DFT-HSE06 gives a neutral Mo-on-Co antisite (site 2 of 2) in Mo2Ru3Co3 (space group Amm2) (32-atom cell) a density of states within about 0.4 eV of the Fermi level of 0.527 states/eV per atom.

AM05 predicts that neutral v_Sn (site 3 of 3) in AuCu6Sn5 (space group P-6m2, hexagonal) (vs. pure elements, 36 atoms/cell) (remark: doubtful: it includes the strain energy of another functional's geometry) has a defect formation energy of 1.81 eV.

DFT-r2SCAN predicts that Pd_Ru in Ru3Pt (space group P63/mmc, hexagonal) (substitution level 1/18) has a density of states within about 0.4 eV of the Fermi level of 1.102 states/eV per atom.

HSE06+D3 predicts that NbSeI3 (space group C2/c, monoclinic) has a calculated widest gap near the Fermi level of 1.585 eV and a calculated gap between filled and empty levels of 1.585 eV.

DFT-PBEsol predicts that the (001) surface of Ba3Sr (space group Cmcm) (13.7 Å film) has a calculated band gap of 0.00 eV.

DFT-HSE06 predicts that a neutral Hf vacancy in HfTi4C2N3 (space group R3m) (40-atom cell, from the pure elements) (remark: doubtful: it includes the strain energy of another functional's geometry) has a defect formation energy of 4.57 eV.

DFT-r2SCAN gives PtCu3Al3 (space group R3m, rhombohedral) a lattice constant a of 2.786 Å and a lattice constant c of 43.06 Å.

r2SCAN+rVV10 predicts that neutral v_Bi (site 1 of 2) in TiBi2FeO6 (space group R3, rhombohedral) (30-atom supercell) has a net spin moment of the cell of 15 μB and a largest spin moment on one atom of 4.019 μB.

DFT-r2SCAN gives S_Te in V3Te2 (space group I4/mmm, tetragonal) (substitution level 1/10) (remark: doubtful: it includes the strain energy of another functional's geometry) a substitution energy of -1.34 eV.

PBEsol+U gives neutral O_i in KLiMnCl6 (space group P312, trigonal) (27-atom supercell) a net spin moment of the cell of 11 μB and a largest spin moment on one atom of 3.345 μB.

GAM gives a (100)-oriented surface of TlCuBiCl6 (space group C2, monoclinic) (3.5 Å thin film) (remark: doubtful: it includes the strain energy of another functional's geometry) a surface energy of 0.15 J/m2.

DFT-r2SCAN predicts that Ni_Cu in Y2PdCuAl4 (space group Amm2, orthorhombic) (substitution level 1/4) has a density of states within about 0.4 eV of the Fermi level of 0.324 states/eV per atom.